First-principles data

We ran HSE12s on the (110) surface of Ag1 Al2 V1 (P4/mmm) (9.7 Å slab) and found that its electronic DOS in a window of about ±0.2 eV centered on the Fermi energy is 0.310 states/eV per atom.

We ran mBEEF on the (100) surface of P1 Si1 Ta1 (P4/nmm) (10.2 Å slab) and found that its electronic DOS in a window of about ±0.2 eV centered on the Fermi energy is 0.262 states/eV per atom.